Within rev-vdW-DF2, the formation of COOH* and H* from HCOOH* on the Ir(211) slab with EtCp preadsorbed at a surface density of 1.6 nm⁻² (1.82 nm² cell) is found to have a C-H bond length in the transition state (breaking bond) of 1.19 Å, a ν‡ (magnitude of the imaginary frequency, fixed slab) of 423 cm-1, a transition-state net Bader charge of the adsorbate of -0.39 e and a ZPE correction to E_a,fwd of -0.08 eV. Within rev-vdW-DF2, the reaction CH2NCH* → CHNCH* + H* on Pt(111) is found to have a C-H bond length in the transition state (breaking bond) of 1.56 Å, a ν‡ (magnitude of the imaginary frequency, fixed slab) of 835 cm-1, a transition-state net Bader charge of the adsorbate of 0.05 e and a ZPE correction to E_a,fwd of -0.17 eV. HCHO* → HCO* + H* on Ru(0001) with 1.9 chd per nm² (1.59 nm² cell, chd: 1,3-cyclohexadiene) was studied in rev-vdW-DF2, where its C-H bond length in the transition state (breaking bond) equals 1.56 Å, its ν‡ (magnitude of the imaginary frequency, fixed slab) equals 706 cm-1, its transition-state net Bader charge of the adsorbate equals -0.68 e and its ZPE correction to E_a,fwd equals -0.15 eV. the reaction Rh(EtCp)(CO)2* → Rh(cyclo[C(CHCH3)CHCHCHCH])(CO)2* + H* on Rh(111) precovered with 10.2 H per nm² (1.57 nm² cell) was studied in rev-vdW-DF2, where its C-H bond length in the transition state (breaking bond) equals 1.60 Å, its ν‡ (magnitude of the imaginary frequency, fixed slab) equals 870 cm-1, its transition-state net Bader charge of the adsorbate equals -0.07 e and its ZPE correction to E_a,fwd equals -0.19 eV. Within rev-vdW-DF2, the reaction CH3CH* → CH3C* + H* on Al/Cu-terminated η2-CuAl(001) (axes b < c < a) is found to have a C-H bond length in the transition state (breaking bond) of 1.81 Å, a ν‡ (magnitude of the imaginary frequency, fixed slab) of 803 cm-1, a transition-state net Bader charge of the adsorbate of -1.52 e and a ZPE correction to E_a,fwd of -0.15 eV. Within rev-vdW-DF2, H* elimination from adsorbed Ni(iPr-amd)2 to give Ni(CH3CH(CH3)NC(CH3)NC(CH3)CH3)(iPr-amd)* on Al/Ni-terminated NiAl(110) precovered with 7.3 CH3/nm² (1.64 nm² cell, iPr-amd: N,N'-diisopropylacetamidinate) is found to have a C-H bond length in the transition state (breaking bond) of 2.08 Å, a ν‡ (magnitude of the imaginary frequency, fixed slab) of 214 cm-1, a transition-state net Bader charge of the adsorbate of -0.17 e and a ZPE correction to E_a,fwd of -0.18 eV. Within rev-vdW-DF2, the reaction Ni(CH3CH(CH2)CH3)(tmeda)Cl* → Ni(CH3C(CH2)CH3)(tmeda)Cl* + H* on Al-terminated Ni2Al3(10-11) (tmeda: tetramethylethylenediamine) (remark: further bonds break past the saddle) is found to have a C-H bond length in the transition state (breaking bond) of 1.80 Å, a ν‡ (magnitude of the imaginary frequency, fixed slab) of 396 cm-1, a transition-state net Bader charge of the adsorbate of -0.90 e and a ZPE correction to E_a,fwd of -0.14 eV. the reaction CH3CH* → CH2CH* + H* on Si/Ti-terminated C54-TiSi2(131) (axes a < b < c) was studied in rev-vdW-DF2, where its C-H bond length in the transition state (breaking bond) equals 1.79 Å, its ν‡ (magnitude of the imaginary frequency, fixed slab) equals 840 cm-1, its transition-state net Bader charge of the adsorbate equals -1.40 e and its ZPE correction to E_a,fwd equals -0.14 eV. Within rev-vdW-DF2, hydrogen loss from adsorbed CH3C(CH2)N (CH3C(CH2)N* → CH2C(CH2)N* + H*) on the Ni/Si-terminated NiSi(010) slab with bulk axes b < a < c is found to have a C-H bond length in the transition state (breaking bond) of 1.57 Å, a ν‡ (magnitude of the imaginary frequency, fixed slab) of 828 cm-1, a transition-state net Bader charge of the adsorbate of -1.77 e and a ZPE correction to E_a,fwd of -0.14 eV. Within rev-vdW-DF2, the reaction Co(Me-amd)2* → Co(CH3NC(CH3)NCH2)(Me-amd)* + H* on Co/Si-terminated CoSi(100) precovered with 14.1 Si per nm² (1.56 nm² cell, Me-amd: N,N'-dimethylacetamidinate) (remark: the surface itself rearranges) is found to have a C-H bond length in the transition state (breaking bond) of 1.84 Å, a ν‡ (magnitude of the imaginary frequency, fixed slab) of 555 cm-1, a transition-state net Bader charge of the adsorbate of -1.79 e and a ZPE correction to E_a,fwd of -0.18 eV. the reaction Co(Me-amd)2* → Co(CH3NC(CH2)NCH3)(Me-amd)* + H* on Si-terminated CoSi2(111) precovered with 6.1 I per nm² (1.49 nm² cell, Me-amd: N,N'-dimethylacetamidinate) was studied in rev-vdW-DF2 (remark: the surface itself rearranges; the search may have missed a lower arrangement of the layer), where its C-H bond length in the transition state (breaking bond) equals 1.69 Å, its ν‡ (magnitude of the imaginary frequency, fixed slab) equals 1236 cm-1, its transition-state net Bader charge of the adsorbate equals -0.04 e and its ZPE correction to E_a,fwd equals -0.16 eV. Within rev-vdW-DF2, the elementary step Mo(acac)3* → Mo(CH3C(O)CC(CH3)O)(acac)2* + H* on Mo(110) with 11.4 Si nm⁻² preadsorbed (1.75 nm² cell, acac: acetylacetonate) is found to have a C-H bond length in the transition state (breaking bond) of 1.62 Å, a ν‡ (magnitude of the imaginary frequency, fixed slab) of 1193 cm-1, a transition-state net Bader charge of the adsorbate of -1.75 e and a ZPE correction to E_a,fwd of -0.18 eV. the reaction CH2NH* → CHNH* + H* on Al/Cu-terminated θ-CuAl2(101) was studied in rev-vdW-DF2, where its C-H bond length in the transition state (breaking bond) equals 1.62 Å, its ν‡ (magnitude of the imaginary frequency, fixed slab) equals 827 cm-1, its transition-state net Bader charge of the adsorbate equals -1.36 e and its ZPE correction to E_a,fwd equals -0.19 eV. the reaction Mo(C6H6)* → Mo(cyclo[CCHCHCHCHCH])* + H* on Mo/Si-terminated tetragonal MoSi2(110) was studied in rev-vdW-DF2, where its C-H bond length in the transition state (breaking bond) equals 1.71 Å, its ν‡ (magnitude of the imaginary frequency, fixed slab) equals 891 cm-1, its transition-state net Bader charge of the adsorbate equals -0.23 e and its ZPE correction to E_a,fwd equals -0.17 eV. the reaction Me-amd* → CH3NC(CH3)NCH2* + H* on Al/Ru-terminated RuAl(110) (Me-amd: N,N'-dimethylacetamidinate) was studied in rev-vdW-DF2, where its C-H bond length in the transition state (breaking bond) equals 1.50 Å, its ν‡ (magnitude of the imaginary frequency, fixed slab) equals 842 cm-1, its transition-state net Bader charge of the adsorbate equals -0.88 e and its ZPE correction to E_a,fwd equals -0.15 eV. Within rev-vdW-DF2, the dissociation of adsorbed CH3 into adsorbed CH2 and adsorbed H on the Si-terminated (011) surface of PtSi (b < a < c setting) precovered with 15.8 Si per nm² (1.58 nm² cell) (remark: the barrier may be too high, as the path starts above the reactants' lowest state; the surface itself rearranges; the search may have missed a lower arrangement of the layer) is found to have a C-H bond length in the transition state (breaking bond) of 1.85 Å, a ν‡ (magnitude of the imaginary frequency, fixed slab) of 593 cm-1, a transition-state net Bader charge of the adsorbate of -1.26 e and a ZPE correction to E_a,fwd of -0.19 eV.